Calculated properties

crystal  space group  case  theory  remark  result
B-O₅Ta₂  C2/c  N atom occupying an O lattice site (NO), on the 8f site with 2 Ta neighbours at a mean 1.92 Å  DD-RSH-CAM  this charge state isn't settled  N–O nearest-neighbour bond length for charge +4 1.28 Å; magnitude of the N displacement from its lattice site for defect charge +4 1.93 Å
O₂Zr  P4₂/nmc  N interstitial (Nᵢ)  DD-RSH-CAM  this charge state isn't settled  N–O nearest-neighbour bond length for charge +5 1.35 Å